Computed values

compound & case & theory & remark & lower limit of log10 of the uptake rate on bare Ge over that on SiO2 (400 °C) & lower limit of log10 of the uptake rate on bare Ge over that on SiO2 (500 °C) & lower limit of log10 of the uptake rate on bare Ge over that on SiO2 (600 °C) & upper limit of log10 of the uptake rate on bare Ge over that on SiO2 (400 °C) & upper limit of log10 of the uptake rate on bare Ge over that on SiO2 (500 °C) & upper limit of log10 of the uptake rate on bare Ge over that on SiO2 (600 °C) \\
\hline
clean Ge(100)-p(2×2) with buckled dimers vs. amorphous SiO2 with 4.1 OH/nm² & initial uptake of AsH3 with no inhibitor, precursor pressure of 10 Pa & transition-state theory on r²SCAN+rVV10 (no better than guessing on published processes) & this method missed its lab check on sticking probabilities; first steps on ideal surfaces, not a film's selectivity; one patch of a glass that a learned potential made; the limits are for a further step that takes 1 s or no time; the slab has a lower form; this approach missed its lab check on selectivity; uptake on bare Ge may be too low & 12.2 & 9.0 & 6.5 & 20.2 & 17.7 & 15.7 \\